PET-OMat-S (machine-learned potential) run on AgPTe3 in C2/m, #12 finished: average volume per atom = 30 Å^3/atom
DFT-LDA run on BaScO2F in P4/mmm, #123 finished: average volume per atom = 14 Å^3/atom